bare (111)-oriented Ir, band of the antisymmetric N-C stretch of CH3 bonded to N (mixed with the rock of CH3 bonded to N; the lower in wavenumber of 2 such; one mode per cell) at the reacting site after the step SiMe3* → SiMe2* + Me* (earlier: SiMe3(NMe2) dissociates at its bond to NMe2), 1.0 nm² surface cell by r²SCAN+rVV10 (remark: such values missed their lab check in r2SCAN+rVV10; the product may have lower forms) -> harmonic wavenumber 1011 cm-1, harmonic wavenumber with D in place of H 795 cm-1
baddeleyite-type HfO2, complex of a calcium substitutional on hafnium and interstitial hydrogen, charge 0, spin 1/2, about C1 symmetry, nucleus: Hf with 7 O at 2.04 to 2.24 Å, 3.45 Å from the atom with the most spin, mean of 2 alike by HSE06 (remark: this charge is never the stable one) -> net spin on the atom (in its Voronoi cell) -0.003 electrons, net d spin on the atom (in its PAW sphere) -0.004 electrons
a free-standing (101) film of 8 cation layers cut from polar orthorhombic (Pca21) Hf0.5Zr0.5O2, polar axis c, Hf and Zr in alternate planes, with 3 HCl taken up on each face per 37 Å² cell by r²SCAN+rVV10 (remark: not checked against measurements; it may have no barrier to the lower form; only metastable) -> change from the bulk in the spacing between cation layers 7 and 8 (counted from the polarization's positive face) 5.4 %
polar orthorhombic ZrO2(111) thin film (space group Pca2_1) with silver (111) top and bottom electrodes shorted together, tFE = 6 cation layers, Ag (fcc) strained to the FE, abrupt interfaces, single domain, P referenced to Fm-3m fluorite by r²SCAN+rVV10 (remark: the same calculation in HSE06 missed its lab check; the electrode is strained by up to 6.2%) -> electron barrier (interface that the polarization points away from) 1.64 eV, electron barrier (interface that the polarization points toward) 1.16 eV, hole barrier (interface that the polarization points away from) 2.77 eV, hole barrier (interface that the polarization points toward) 3.25 eV